With GGA-PBEsol, we obtain for As_Si in yttrium silicide YSi2 [P6/mmm] (6.25% As) an electronic density of states near the Fermi level (within about 0.4 eV) of 0.500 states/eV per atom.
With r²SCAN, we obtain for W_Mo (site 2 of 3) in intermetallic Mo5Ir4Rh [P4/mmm] (4% W) an electronic density of states near the Fermi level (within about 0.4 eV) of 0.559 states/eV per atom.
Calculations on a neutral O vacancy in Y2Sc4Ge3O2 [I4/mmm] (33-atom cell) with HISS yield an electronic density of states near the Fermi level (within about 0.4 eV) of 0.454 states/eV per atom.
With BLYP, we obtain for neutral Ir_Ag in intermetallic Ru6IrAg [P4/mmm] (32-atom cell) an electronic density of states near the Fermi level (within about 0.4 eV) of 1.149 states/eV per atom.
With LDA, we obtain for Cl_Te (site 2 of 2) in La4AsTe3 [Cmmm] (1 in 12) an electronic density of states near the Fermi level (within about 0.4 eV) of 0.492 states/eV per atom.
With r2SCAN+SOC, we obtain for Sb_Se (next to 3 Zr) in ZrPtSe2Te2 [P3m1] (1 in 8) an electronic density of states near the Fermi level (within about 0.4 eV) of 0.213 states/eV per atom.
Calculations on intermetallic Sc4NiCu3 [P4/mmm] with vdW-DF3-opt2 yield an electronic density of states near the Fermi level (within about 0.4 eV) of 0.801 states/eV per atom.
Calculations on intermetallic MnGa6 [Cmcm] with GGA-PBEsol yield an electronic density of states near the Fermi level (within about 0.4 eV) of 0.331 states/eV per atom.